{"compound": "YCoBH", "space_group": "No. 129", "method": "DFT-PBE", "density [g/cm³]": 5.64, "energy above competing phases [meV/atom]": -1, "cohesive energy [eV/atom]": 5.06, "states at Fermi level [per eV per atom]": 0.29}